{"compound": "GaInSe2", "system": "freestanding sheet", "method": "PBE+D3", "in-plane ⟨Y2D⟩ [N/m]": 55.64}
{"compound": "GeSe", "system": "freestanding sheet", "method": "DFT-PBEsol", "in-plane ⟨Y2D⟩ [N/m]": 47.06}
{"compound": "GeSe2", "system": "freestanding sheet", "method": "WC", "in-plane ⟨Y2D⟩ [N/m]": 47.88}
{"compound": "MoTe2", "system": "freestanding sheet", "method": "DFT (LDA)", "in-plane ⟨Y2D⟩ [N/m]": 92.50}
{"compound": "PbS", "system": "freestanding sheet", "method": "SevenNet-0 (machine-learned potential)", "in-plane ⟨Y2D⟩ [N/m]": 41.25}
{"compound": "BiCl3", "system": "sheet", "method": "SevenNet-0 (machine-learned potential)", "in-plane ⟨Y2D⟩ [N/m]": 6.59}
{"compound": "InI", "system": "sheet", "method": "PET-OMat-S (machine-learned potential)", "in-plane ⟨Y2D⟩ [N/m]": 11.30}
{"compound": "Ga2SeS", "system": "freestanding sheet", "method": "PET-OMat-S+D3(BJ) (machine-learned potential)", "in-plane ⟨Y2D⟩ [N/m]": 72.09}
{"compound": "Sc2Te3", "system": "sheet", "method": "DFT-PBEsol", "in-plane ⟨Y2D⟩ [N/m]": 65.25}
{"compound": "WO2", "system": "freestanding sheet", "method": "DFT-PBEsol", "in-plane ⟨Y2D⟩ [N/m]": 244.3}
{"compound": "MoWTe4", "system": "freestanding sheet", "method": "MACE-MPA-0 (machine-learned potential)", "in-plane ⟨Y2D⟩ [N/m]": 70.23}
{"compound": "WSe2", "system": "freestanding sheet", "method": "DFT-r2SCAN", "in-plane ⟨Y2D⟩ [N/m]": 124.0}